When Zn_Ga (next to 3 P and 1 Sb) in Al2Ga2P3Sb in Pm (1/8 substitution) is calculated with DFT-PBEsol, the energy of substitution is 0.50 eV. When Hf_Zr in Ga3ZnZr2 in R-3m (1/8 substitution) is calculated with DFT-PBEsol, the energy of substitution is 0.35 eV. We ran DFT-PBEsol on Na_Cu in CuCaO2 in P4/mmm (1/8 substitution) and found that its energy of substitution is -0.55 eV. We ran DFT-HSE06 on Ge substituting for Al in In2AlPSb2 in I-4m2 (1 in 5) (remark: doubtful: it includes the strain energy of another functional's geometry) and found that its energy of substitution is 1.60 eV.